{"formula": "vacuum-separated ZrO2 (100) slab containing 5 cation planes and constructed from the non-centrosymmetric orthorhombic structure (space group Pca2_1)", "case": "polar axis along c, clean surfaces", "xc": "one-shot HSE06 on r2SCAN+rVV10 orbitals and geometries", "remark": "not checked against measurements; it may have no barrier to the lower form; only metastable; the k-mesh can miss a band edge", "bulk-referenced electron affinity (average of the two surfaces) [eV]": 2.91}
{"formula": "free-standing HfO2 slab (parent phase: antipolar orthorhombic Pbca, orientation: (100), cation layers: 6)", "case": "indexing cell 10.0 Å × 5.2 Å × 5.0 Å, NH3 uptake of 2 per 26 Å² per side", "xc": "one-shot HSE06 on r2SCAN+rVV10 orbitals and geometries", "remark": "not checked against measurements; sensitive to the arrangement of H; the k-mesh can miss a band edge", "bulk-referenced electron affinity (average of the two surfaces) [eV]": -0.03}
{"formula": "free-standing Hf0.5Zr0.5O2 slab (parent phase: antipolar orthorhombic Pbca, orientation: (100), cation layers: 6)", "case": "indices for lattice parameters 10.0, 5.2 and 5.1 Å, cation planes alternately Hf and Zr, ε_biaxial = -3%, pristine surfaces", "xc": "HSE06 on r2SCAN+rVV10 geometries", "remark": "not checked against measurements; it may have no barrier to the lower form; only metastable; the k-mesh can miss a band edge", "bulk-referenced electron affinity (average of the two surfaces) [eV]": 3.20}
{"formula": "substrate-free TiO2 film (tetragonal rutile, P42/mnm) with (100) orientation and 6 layers of cations", "case": "nothing adsorbed on either face", "xc": "one-shot HSE06 on r2SCAN+rVV10 orbitals and geometries", "remark": "not checked against measurements; one-shot gaps come out too wide in this compound; the k-mesh can miss a band edge", "bulk-referenced electron affinity (average of the two surfaces) [eV]": 4.56}
{"formula": "freestanding AlN thin film with (100) surfaces and 12 cation layers derived from the Fm-3m rocksalt structure", "case": "nothing adsorbed on either face", "xc": "r2SCAN+rVV10", "remark": "not checked against measurements; the k-mesh can miss a band edge", "bulk-referenced electron affinity (average of the two surfaces) [eV]": -0.71}
{"formula": "substrate-free alpha-Al2O3 film (R-3c corundum) with (0001) orientation and 7 layers of cations", "case": "surface cell repeated 2 by 2, nothing adsorbed, indexed using cell edges of 4.8, 4.8 and 13.0 Å", "xc": "r2SCAN+rVV10", "remark": "not checked against measurements; the k-mesh can miss a band edge", "bulk-referenced electron affinity (average of the two surfaces) [eV]": -0.42}
{"formula": "a free-standing (001) film of 8 cation layers cut from β (C2/m) Ga2O3", "case": "indexed on a 12.2 × 3.0 × 5.8 Å cell, bare", "xc": "one-shot HSE06 on r2SCAN+rVV10 orbitals and geometries", "remark": "not checked against measurements; the k-mesh can miss a band edge", "bulk-referenced electron affinity (average of the two surfaces) [eV]": 6.43}